Task: estimate the GW (G0W0@PBE) result for titanium orthosilicate (TiSiO₄) (Cmmm, no. 65).
Answer: computed smallest direct gap 2.787 eV